| Compound | Space group | Method | Result | observed |
|---|---|---|---|---|
| LaP3N6 | Pa-3 | r2SCAN meta-GGA | crystallographic density D_x 4.10 g/cm³; E_hull (compound itself excluded from the hull) 13 meV per atom; cohesive energy per atom 5.19 eV per atom | - |
| K5AuSe2 | I4/mcm | r²SCAN+rVV10 | crystallographic density D_x 3.77 g/cm³; E_hull (compound itself excluded from the hull) 21 meV per atom; cohesive energy per atom 2.74 eV per atom; electronic density of states at the Fermi level N(E_F) 0.13 per eV per atom | - |
| Ac2O2S | P-3m1 | r²SCAN+rVV10 | crystallographic density D_x 7.86 g/cm³; E_hull (compound itself excluded from the hull) -112 meV per atom; cohesive energy per atom 6.74 eV per atom | - |
| ThGeS4 | P2_1/c | r²SCAN+rVV10 | crystallographic density D_x 4.85 g/cm³; cohesive energy per atom 5.07 eV per atom | - |
| thiospinel FeSc2S4 | - | r2SCAN meta-GGA | crystallographic density D_x 3.14 g/cm³; E_hull (compound itself excluded from the hull) 29 meV per atom; cohesive energy per atom 5.20 eV per atom | - |
| La24AcAs23 | I4/mmm | r²SCAN+rVV10 | crystallographic density D_x 6.93 g/cm³; E_hull (compound itself excluded from the hull) 304 meV per atom; cohesive energy per atom 5.12 eV per atom; electronic density of states at the Fermi level N(E_F) 0.30 per eV per atom | - |
| Mg18Ti6O23 | Pmmm | r2SCAN meta-GGA | crystallographic density D_x 4.03 g/cm³; E_hull (compound itself excluded from the hull) 56 meV per atom; cohesive energy per atom 5.47 eV per atom | - |
| CsRbAgTeBr | Cmc2_1 | r²SCAN+rVV10 | crystallographic density D_x 4.54 g/cm³; E_hull (compound itself excluded from the hull) 46 meV per atom; cohesive energy per atom 2.97 eV per atom | - |
| Ni3PtO8 | P4332 | r²SCAN+U | crystallographic density D_x 6.34 g/cm³; E_hull (compound itself excluded from the hull) 119 meV per atom | - |
| liebenbergite (Ni2SiO4) | - | r²SCAN+U+rVV10 | crystallographic density D_x 4.94 g/cm³; E_hull (compound itself excluded from the hull) 10 meV per atom | density 4.921 g/cm³ (olivine, X-ray cell) |
| MgZr4 | I4/m | r2SCAN meta-GGA | crystallographic density D_x 5.64 g/cm³; E_hull (compound itself excluded from the hull) 66 meV per atom; cohesive energy per atom 4.84 eV per atom; electronic density of states at the Fermi level N(E_F) 0.98 per eV per atom | - |
| CaMgSiO4 olivine | - | r2SCAN meta-GGA | crystallographic density D_x 3.06 g/cm³; E_hull (compound itself excluded from the hull) -14 meV per atom; cohesive energy per atom 6.05 eV per atom | density 3.046 g/cm³ (monticellite, 298 K) |
| CuMgZnTe3 | C2/m | r²SCAN+rVV10 | crystallographic density D_x 5.22 g/cm³; cohesive energy per atom 2.97 eV per atom; electronic density of states at the Fermi level N(E_F) 0.322 per eV per atom | - |
| TlRh2O4 | P2_1/m | r2SCAN meta-GGA | crystallographic density D_x 7.56 g/cm³; E_hull (compound itself excluded from the hull) -2 meV per atom; cohesive energy per atom 4.37 eV per atom; electronic density of states at the Fermi level N(E_F) 0.43 per eV per atom | - |
| RaNiC2 | P4_122 | r²SCAN+rVV10 | crystallographic density D_x 5.68 g/cm³; E_hull (compound itself excluded from the hull) 75 meV per atom; cohesive energy per atom 5.49 eV per atom | - |
| Ti3SnC | Cmcm | r2SCAN meta-GGA | crystallographic density D_x 5.91 g/cm³; E_hull (compound itself excluded from the hull) -28 meV per atom; cohesive energy per atom 5.69 eV per atom; electronic density of states at the Fermi level N(E_F) 0.54 per eV per atom | - |